First-principles data

Formula; Symmetry; Case; Method; Remark; Total energy with respect to the I4/mmm structure [meV per atom]
NaAgO; I4/mmm; started as I-4m2; DFT-PBE; doubtful: it includes the strain energy of another functional's geometry; -0.01
CsAgO; I4/mmm; relaxed from I-4m2; DFT (LDA); -; 0.00
Pd; Cmcm; -; SevenNet-l3i5 (machine-learned potential); -; 94.17
CuO; P4/nmm; -; WC; doubtful: it includes the strain energy of another functional's geometry; 44.90
Mg2SiO4; P-3m1; -; MACE-MPA-0 (machine-learned potential); -; -49.26
HgF; F-43m; -; DFT-r2SCAN; doubtful: it includes the strain energy of another functional's geometry; 455.2
NaSn2; Fd-3m; -; PBE+D3(BJ); -; 158.2
BaS2; Cmmm; -; PBE+D3; doubtful: it includes the strain energy of another functional's geometry; -4.25
AgIn2; I4/mmm; initial structure: Fmmm; DFT-PBEsol; doubtful: it includes the strain energy of another functional's geometry; 0.39
RbAgO; I4/mmm; started as I-4m2; DFT-r2SCAN; -; 0.00
Nb2S5; Pmmn; -; DFT-PBEsol; doubtful: it includes the strain energy of another functional's geometry; -174.3
monoclinic CaC2-III; -; -; WC; doubtful: it includes the strain energy of another functional's geometry; 3.28
Ta2O5; Pbam; -; DFT-PBEsol; doubtful: it includes the strain energy of another functional's geometry; -55.51
Nb2O5; Pbam; -; SevenNet-l3i5 (machine-learned potential); doubtful: it relaxed to a cell whose proportions differ from the given one's by over 8%; -56.40
CuF; P63mc; -; AM05; doubtful: it includes the strain energy of another functional's geometry; -82.01
HgBr; P63mc; -; rev-vdW-DF2; -; 326.1
LiCl; Pm-3m; -; r2SCAN+D4; -; 242.8
rutile VO2; P42/mnm; started as P21/c; SevenNet-l3i5 (machine-learned potential); doubtful: it relaxed to a cell whose proportions differ from the given one's by over 8%; -47.87
WN; C2/m; -; TPSS; doubtful: it includes the strain energy of another functional's geometry; -41.14
hcp Cu; -; -; EAM (force field); doubtful; -23.37
H; Cmce; -; PET-MAD-S 1.6+D3(BJ) (machine-learned potential); -; -4.45
BaC2; C2/c; -; DFT-PBEsol; -; -14.03
Sn; Fm-3m; -; LDA+SOC; doubtful: the k-mesh, or the interpolation on it, may be too coarse; 20.32
RbCuO; I4/mmm; started as I-4m2; DFT-r2SCAN; -; 0.00